Simulation summary

With HSE06, we obtain for Ga1 Lu1 Se2 (space group Pm, monoclinic) an electron effective mass m* of 0.16 m_0.
Calculations on B2 Cd1 Ge1 O6 (space group R-3, rhombohedral) with LDA yield an electron effective mass m* of 0.52 m_0.
Calculations on Sr4Au4AsP3 (space group Imm2) with r2SCAN yield an electron effective mass m* of 0.35 m_0.
With HSE06, we obtain for BaBeAsH (space group P3m1) an electron effective mass m* of 0.76 m_0.
With OFR2, we obtain for CsBiSeS (space group Cm) an electron effective mass m* of 0.22 m_0.
Calculations on Hg2 S5 Se1 Zn4 (space group R3m, rhombohedral) with TASK yield an electron effective mass m* of 0.20 m_0.
Calculations on Al1 Mo2 Na1 O8 (space group P-3m1, trigonal) with PBEsol yield an electron effective mass m* of 2.56 m_0.
With TASK, we obtain for N2 O1 Ta1 Y1 (space group Fmm2, orthorhombic) an electron effective mass m* of 0.47 m_0.